We ran ωB97X-D3(BJ) on the transition state of the gas-phase ligand metathesis of Ir(CH2CHCH2)(CO)3 with Zn(C2H5)2 yielding Ir(C2H5)(CO)3 and Zn(CH2CHCH2)(C2H5) (on the singlet surface) and found that its distance between the Ir and C atoms of the bond being broken is 2.15 Å, its breaking-bond Ir-C MBO is 0.77, its distance between the Zn and C atoms of the bond being broken is 2.00 Å, its breaking-bond Zn-C MBO is 0.91, its length of the forming Ir–C bond is 3.02 Å and its forming-bond Ir-C Mayer BO is 0.08.
When the transition state of the gas-phase protolysis Ir(CH2CHCHCH2)Cp + CH3OH → Ir(CH2CHCHCH2)(CH3O) + CpH (on the singlet surface) is calculated with ωB97X-D3(BJ), the distance between the Ir and C atoms of the bond being broken is 2.32 Å, the breaking-bond Ir-C MBO is 0.94, the distance between the H and O atoms of the bond being broken is 1.21 Å, the breaking-bond H-O MBO is 0.41, the length of the forming Ir–O bond is 2.03 Å and the forming-bond Ir-O Mayer BO is 0.50.